DFT results

r²SCAN run on Cl occupying the oxygen site in amorphous 5:1:6 In-Ga-Zn oxide (remark: a learned potential made the glass; not checked against measurements; some of the neutral vacancies are shallow in r2SCAN, and may ionise in a larger cell) finished: standard deviation over sites of the Fermi level, counted upwards from the conduction band minimum, at which the ion takes two electrons and parts into a neutral O vacancy and a distant ion (charge +1) = 0.34 eV